First-principles data

- triclinic WSCl4 in P-1: HSE06+D3(BJ) (remark: without LO-TO splitting) ω_max(Γ) 593 cm⁻¹
- tetragonal In2SbP in P-4m2: DFT (PBEsol) (remark: without LO-TO splitting) ω_max(Γ) 277 cm⁻¹
- monoclinic NS in P2_1/c: HSE06+D3 (remark: without LO-TO splitting) ω_max(Γ) 1006 cm⁻¹
- La6LuScO2 in Fm-3m: r2SCAN meta-GGA (remark: without LO-TO splitting) ω_max(Γ) 307 cm⁻¹
- orthorhombic AlTaPt2 in Pmm2: PET-OMAD-S (machine-learned potential) (remark: without LO-TO splitting) ω_max(Γ) 273 cm⁻¹
- rhombohedral GaAl4P4As in R3m: r2SCAN meta-GGA (remark: without LO-TO splitting) ω_max(Γ) 465 cm⁻¹
- orthorhombic CaAg3Ga2 in Cmmm, +2% biaxial strain in the (001) plane: HSE06 hybrid DFT (remark: without LO-TO splitting) ω_max(Γ) 196 cm⁻¹
- tetragonal SiGe7 in P-4m2: GFN1-xTB (tight binding) (remark: without LO-TO splitting) ω_max(Γ) 311 cm⁻¹